Computed values

thortveitite-type magnesium diphosphate, point defect N_{O}, crystallographic site 2c, frac. coords. [0, 0, 0.5]; r2SCAN with HSE06 band edges (remark: further charges may be stable); no. of unpaired electrons for defect charge 0: 1; no. of unpaired electrons for defect charge -1: 0.00
Ga₂TeS₂ (space group No. 9), point defect Te_{Ga}, crystallographic site 4a located at 0, 0.07, 0; HSE06 (remark: further charges may be stable); (+2/+3) level relative to the valence band maximum: 0.05 eV; (+2/+3) level's depth below the conduction band minimum: 2.48 eV; (+1/+2) level relative to the valence band maximum: 0.08 eV; (+1/+2) level's depth below the conduction band minimum: 2.45 eV; (-1/+1) level relative to the valence band maximum: 1.26 eV; (-1/+1) level's depth below the conduction band minimum: 1.27 eV
dilithium peroxide (space group No. 12), point defect Hᵢ; r2SCAN with HSE06 band edges (remark: further charges may be stable); E_ZPL (electron capture, initial charge 0): 2.69 eV; dFC (electron capture, initial charge state 0): 1.15 eV; avg. phonon energy (e⁻ capture at q = 0): 95 meV; Huang–Rhys factor S (lower bound, electron capture, q = 0): 12.0; classical barrier for electron capture by multiphonon emission at a center of charge 0: 0.52 eV; emission maximum assuming radiative electron capture by a center of charge 0: 1.54 eV
zinc blende boron nitride, Be_{B}-V_{N} associate; HSE06 (remark: shallow levels aren't counted); maximum stable charge: 2 e
Cu2TiTe3 (space group C2/m), Nb on Ti's site, in the growth that favours it most; r2SCAN with HSE06 band edges; formation energy ΔEf with the Fermi level at the center of the bandgap: 0.66 eV
Sc₄In₂O (space group No. 139), (1 0 1) surface plane, terminated by Sc over In; r²SCAN; WF: 3.65 eV
tau4-FeAl₃Si₂ (space group No. 60), In at infinite dilution; r²SCAN (remark: it replaces Al; with a chemical potential of -0.04 eV for the replaced atom); enthalpy of solution from the pure element: 1.02 eV
Hf₃TiO₈ (space group No. 2), point defect V_{O}, lattice site 2i, frac. coords [0.43, 0.66, 0.92]; DD-RSH-CAM (remark: further charges may be stable); E_ZPL (hole capture, initial charge +1): 4.69 eV; lattice relaxation energy for hole capture by the +1 charge state: 1.55 eV; mean energy of the phonons coupled to hole capture by a centre of charge +1: 45 meV; lower bound on the electron–phonon coupling strength (Huang–Rhys S) for hole capture at defect charge +1: 34.3; classical hole capture barrier from the configuration coordinate diagram (initial charge +1): 1.59 eV; peak emission energy Eem for hole capture at charge +1 (if radiative): 3.14 eV
Al4SiO8 (space group C2/m), Al vacancy, site 4i at 0.46 0 0.28; r2SCAN with HSE06 band edges; (-3/-2) level relative to the valence band maximum: 3.55 eV; (-3/-2) level's depth below the conduction band minimum: 3.08 eV
MnFe₄Si₃ (space group No. 38), (1 0 0) surface plane, terminated by Mn₂FeSi₃ over 2 Fe and, on the other side, terminated by 2 Fe over Fe₃Si₃; r²SCAN; surface energy averaged over both terminations: 1.83 J/m^2; average tensile surface stress (τ11 + τ22)/2: 0.9 N/m
SrAg₂Sn₂ (space group No. 139), (1 0 3) surface plane, terminated by Ag over Sn; r²SCAN; E_surf: 0.60 J/m^2
Al₂SbAs (space group No. 122), (0 0 1) surface plane, terminated by half a plane of Al over SbAs; r2SCAN+rVV10; unoccupied surface-state position below the conduction band edge: 0.44 eV; mean in-plane tensile surface stress: 0.2 N/m